DFT results

r2SCAN run on rubidium gold copper selenide (Rb₂AuCuSe₂) [C2/m], -1% uniaxial strain parallel to [100] finished: distance from gold to the furthest atom in its first coordination sphere = 2.637 angstrom, mean transverse normal strain = 0.319 %
r2SCAN run on AgAuSn8 [C222], -1% biaxial strain in the (100) plane finished: distance from gold to the furthest atom in its first coordination sphere = 2.895 angstrom, strain perpendicular to the (100) plane = 1.038 %
HSE06 run on rubidium gold chloride (Rb₂AuCl) [Cmcm] finished: distance from gold to the furthest atom in its first coordination sphere = 3.009 angstrom
r2SCAN run on BaSrAu4Ag2Zn4 [C2/m], at 1.5 GPa finished: distance from gold to the furthest atom in its first coordination sphere = 3.345 angstrom, relative volume change = -2.204 %